derived from the RPA on formation and cohesion (on r2SCAN's orbitals) gives AlInS₆Si₂ (space group R3) a RPA-calculated energy of formation per atom of sulfur of -1.40 eV.

derived from the RPA on formation and cohesion (on r2SCAN's orbitals) predicts that Ag₃RuS₈ (space group P1) has a RPA-calculated energy of formation per atom of sulfur of 0.01 eV.

derived from the RPA on formation and cohesion (on r2SCAN's orbitals) predicts that Cu₃HgS₈ (space group R3̄) has a RPA-calculated energy of formation per atom of sulfur of -0.18 eV.